* Zr5C4 (R-3m): DFT (r2SCAN) E_hull 49 meV per atom, total DOS at the Fermi energy 0.27 per eV per atom, band value of the electronic specific heat coefficient 5.67 mJ/(mol K²)